Calculated properties

With MACE-MPA-0 (machine-learned potential), we obtain for rhombohedral ScZr₃Co₈ (R3m, rhombohedral) (remark: without LO-TO splitting) a maximum zone-center phonon frequency (no LO-TO splitting) of 282 1/cm.

Calculations on monoclinic CaSnBr₄ (C2/m, monoclinic) with rev-vdW-DF2 (remark: without LO-TO splitting) yield a maximum zone-center phonon frequency (no LO-TO splitting) of 209 1/cm.